Computed values

subsurface H interstitial in W(100), areal hydrogen concentration 1.2 nm⁻², lowest-energy configuration with the atom in the first 2.15 Å below the surface by rev-vdW-DF2 -> largest shift in a host atom's position 0.57 Å, strain energy in the host matrix 0.29 eV
β-gallium oxide [C2/m], substitutional palladium impurity at the gallium site, Ga sublattice position coordinated by 6 O atoms, mean separation 2.00 Å, total spin magnetization 1 μB (charge state 0), 2 μB (charge state -1) by HISS (remark: such values missed their lab check) -> vertical emission energy for recombination of a conduction band electron with the defect in charge state 0 0.41 eV, vertical optical transition energy for electron ionization at q = -1 3.25 eV
hydroxylated bixbyite In₂O₃(111), OH_br density = 3.4 nm⁻² (br = bridging), reaction OH* + EtOH → OEt* + H2O (surface group's replacement), lateral cell area of 1.78 nm² by rev-vdW-DF2//r²SCAN+rVV10 (remark: not checked against measurements; the barrier may be largely the molecule's release from another site) -> activation energy from the adsorbed state 0.47 eV, saddle-point energy relative to the separated reactants -0.63 eV, reverse barrier (largest rise from a minimum to a saddle) 0.24 eV, overall activation energy, largest rise from any state to a later one, with desorption included 0.99 eV
the reaction SiBr2I* → SiBrI* + Br* on Si/Ti-terminated C54-TiSi2(131) (axes a < b < c) by harmonic transition-state theory on optB88-vdW//rev-vdW-DF2 (remark: the same calculation in rev-vdW-DF2 missed its lab check on barriers) -> lg(k_fwd/s⁻¹) at 200 °C 11.2, lg(k_fwd/s⁻¹) at 300 °C 11.4, lg(k_fwd/s⁻¹) at 400 °C 11.6
tungsten disilicide [I4/mmm], carbon in an interstitial position, lowest-energy site, diamond reference for C by PBEsol on rescaled r²SCAN geometries (remark: not checked against measurements) -> heat of solution without zero-point correction 4.47 eV
diffusion of the interstitial N along the coincidence interface of Al3Sc(111) with N-terminated wurtzite AlN(000-1), domain-matched at 4:13 surface unit cells, 13.9° twist, AlN carrying strains of 3.2% and 3.2% by RPBE (remark: the same calculation in r2SCAN missed its lab check; an idealized interface) -> ΔE_seg (reference: same defect in bulk Al₃Sc, negative = segregation favored) -1.41 eV
germanium, pair made of lithium in an interstitial position and a substitutional tin dopant, at the measured lattice, charge +1, C2v symmetry, local vibrational mode: the 3rd highest of 3 by hybrid DFT (HSE06) -> harmonic wavenumber for a supercell of 64 lattice sites with single-k-point sampling 348 cm-1
non-crystalline In–Ga–Zn oxide with [In]:[Ga]:[Zn] = 4:1:1, O atom (neighbours Zn at 2.02 Å (which has 4 O), In at 2.16 Å (5 O), In at 2.16 Å (6 O), In at 2.39 Å (7 O)), undefected host, quenched structure no. 6, broadening width 1 eV, energies corrected to reproduce the experimental peak in ZnO by r²SCAN with half a core hole (remark: such values missed their lab check; a learned potential made the glass) -> O K-edge onset energy (σ = 0.25 Mb) 531.43 eV, E_centroid (O K-edge XAS, 528–548 eV) 538.20 eV, location of the 1st of 2 maxima in the O K-edge absorption cross-section 533.7 eV, O K-edge absorption peak energy (2nd of 2 peaks) 537.3 eV